Calculated properties

At the r2SCAN level, monoclinic Li₂MoO₃(TeO₃) [P2₁/c, No. 14] shows a highest phonon frequency ω_max of 951 cm⁻¹, a highest zone-centre LO frequency of 951 cm⁻¹, a DOS-weighted average phonon frequency ω_av of 379 cm⁻¹, a first-moment Debye temperature of 726 K, a maximum phonon gap width Δω_max of 58 cm⁻¹ and a zero-point vibrational energy (ZPVE) of 70.4 meV/atom.

According to r2SCAN, cubic TmPd₂Sn [Fm3̄m, No. 225] has an ω_p of 4.8 eV, a root-mean-square Fermi velocity of 0.62 ×10⁶ m/s, a Fermi-level density of states g(E_F) summed over spin of 0.42 per eV per atom, a λ of 0.97, a transport EPC parameter of 1.08 and a λ_tr-weighted median phonon energy of 5.3 meV.